Simulation summary

H₃PO₄-induced splitting of Si(OH)₃-OSi(OH)₃ (SiO₂ model cluster) at its Si–O bond under aqueous conditions, 6 additional explicit water molecules, 1 M etchant, associative mechanism; ωB97M-V/SMD//B3LYP-D4 (remark: this method missed its lab check); in vacuo electronic energy contribution to the free energy of activation at 25 °C -45.0 kJ mol⁻¹; continuum solvation correction ΔΔG_solv to the free-energy barrier at 25 °C 32.5 kJ mol⁻¹; vibrational zero-point term in the activation Gibbs energy at T = 25 °C 13.0 kJ mol⁻¹; thermal correction to ΔH‡ at 25 °C (ZPE not included) -8.8 kJ mol⁻¹; entropic component of the activation free energy (−TΔS, 25 °C) 77.0 kJ mol⁻¹